DFT results

Compound	System	Functional	Remark	Net Bader charge on the adsorbate [e]	Work function change on adsorption [eV]	Magnitude of the adsorbate's Hirshfeld spin moment [μB]
SiH3 adsorbed on Ru(0001), with a full layer of H in fcc hollows	coverage 0.99 per nm², intact	r2SCAN+rVV10	a bond of the surface opens	0.54	-0.27	0.00